Crystal, Space group, Theory, Formation energy [eV per atom]
TiMoRu, P4/nmm, HSE06, -0.32
Mg4SSeTe2, R3m, r²SCAN, -1.26